* Ge₃Si₃C₂ (P3m1), neutral antisite Si on the C sublattice (next to 3 Ge and 1 Si), 32-atom cell, from the pure elements: PET-OMat-S (machine-learned potential) E_form 0.07 eV
* SiO2 (P213), neutral O vacancy (site 1 of 2), 24-atom cell, Si-rich: PBE E_form 1.07 eV
* Ga₂AlSb₃ (P3m1), neutral vacancy on the Ga sublattice (site 1 of 2), 24-atom cell, from the pure elements: PBE (remark: doubtful) E_form 1.97 eV
* HfPtSi (F4̄3m), neutral vacancy on the Hf sublattice, 24-atom cell, from the pure elements: optB88-vdW E_form 4.95 eV
* CoNi₃Si₈ (Pm3̄m), neutral antisite Si on the Ni sublattice, 24-atom cell, from the pure elements: LDA (remark: doubtful: it includes the strain energy of another functional's geometry) E_form 3.14 eV
* WMoRu₆ (P6̄m2), neutral antisite Mo on the Ru sublattice (site 2 of 2), 24-atom cell, from the pure elements: PBEsol E_form 0.47 eV
* In₃GaP₄ (Amm2), neutral antisite P on the Ga sublattice, 32-atom cell, from the pure elements: LDA (remark: doubtful: it includes the strain energy of another functional's geometry) E_form 2.33 eV
* NiTi2 (Fm-3m), neutral Ti vacancy, 24-atom cell, Ni-rich: PBEsol E_form 1.44 eV
* WSnS₂Se₂ (P3m1), neutral vacancy on the S sublattice (next to 3 W), 24-atom cell, from the pure elements: PET-OMat-S (machine-learned potential) (remark: doubtful: it includes the strain energy of another functional's geometry) E_form 3.64 eV
* TiSi₃C₄ (P3m1), neutral interstitial Ti, 32-atom cell, from the pure elements: PBEsol E_form 3.13 eV
* Hf₂Mo₂C₃ (R3m), neutral vacancy on the Hf sublattice (3-fold site), 28-atom cell, from the pure elements: PET-OMat-S (machine-learned potential) E_form 3.71 eV
* C49 HfSi₂, neutral H in an interstitial position, 30-atom cell, Hf-rich: PBE (remark: doubtful: it includes the strain energy of another functional's geometry) E_form 1.20 eV
* Ti₃O (P3̄1c), neutral B in an interstitial position, 48-atom cell, Ti-rich: r2SCAN+rVV10 E_form -0.70 eV
* sulvanite-type Cu3TaSe4 (P-43m), neutral Cu vacancy, 32-atom cell, from the pure elements: TPSS (remark: doubtful: it includes the strain energy of another functional's geometry) E_form 0.86 eV
* TiSiTaC₃ (Imm2), neutral vacancy on the Ta sublattice, 30-atom cell, from the pure elements: PBE E_form 3.99 eV
* SnSi₇ (Pmm2), neutral vacancy on the Si sublattice (site 3 of 5), 32-atom cell, Si-rich: PBE E_form 3.65 eV
* NiSi₃P₄ (I4̄2m), neutral interstitial P, 32-atom cell, from the pure elements: PW91 (remark: doubtful: it includes the strain energy of another functional's geometry) E_form 3.11 eV
* Zn4SO3 (P-43m), neutral O vacancy, 32-atom cell, from the pure elements: SevenNet-0 (machine-learned potential) E_form 3.81 eV
* Bi₂Sb₂S₃Te₃, neutral vacancy on the Te sublattice (site 1 of 3) in a sheet, 20-atom cell, from the pure elements: PBE E_form 1.41 eV
* Ti₂CN (P4/mmm), neutral vacancy on the Ti sublattice (next to 2 C and 4 N), 32-atom cell, from the pure elements: PBEsol E_form 5.68 eV
* Ti3CN2 (P-3m1), neutral N vacancy, 24-atom cell, from the pure elements: PBE E_form 2.58 eV
* Mg₆CuSb (Amm2), neutral vacancy on the Cu sublattice, 32-atom cell, from the pure elements: PBEsol E_form 0.29 eV
* Cd2Zn4S3Te3 (Cm), neutral Cd vacancy (next to 2 S and 2 Te), 36-atom cell, from the pure elements: PET-OMat-S+D3(BJ) (machine-learned potential) E_form 1.84 eV
* CsInO₂ (P6₃/mmc), neutral interstitial In, 32-atom cell, from the pure elements: MACE-MPA-0 (machine-learned potential) (remark: doubtful) E_form 4.82 eV